First-principles data

Crystal & Symmetry & Method & net magnetic moment μ [μB per atom] \\
\hline
barium rhodium iridium nitride Ba$_2$RhIrN$_2$ & No. 136 & r2SCAN+rVV10 & 0.0 \\